Calculated properties

Calculations on C on Si's site next to N on Si's site in diamond cubic Si [Fd-3m] (charge 0, spin 1/2, about C3v symmetry, nucleus: Si with 4 Si at 2.35 to 2.36 Å, 6.14 Å from the atom with the most spin, mean of 3 alike) with DD-PBE0 on HSE06 geometries (remark: sensitive to the k-mesh; the isotropic part lacks core polarization) yield an isotropic hyperfine interaction with the ²⁹Si nucleus of -3.95 MHz and a ²⁹Si anisotropic hyperfine parameter b (with A∥ = a + 2b) of -1.45 MHz.